Simulation summary

MoO2Cl2 on the 2×1 reconstructed Si(100) surface terminated by one F per dimer atom, intact molecule, surface coverage 0.85 nm^-2 by r2SCAN+rVV10 (remark: a bond of the surface opens) → vacuum level shift on adsorption -0.17 eV
adsorbed Si2H6 on clean AlN(10-10), intact molecule, surface coverage 1.08 nm^-2 by r2SCAN+rVV10 (remark: at best metastable, as a reacted form is lower in r2SCAN+rVV10) → vacuum level shift on adsorption -0.62 eV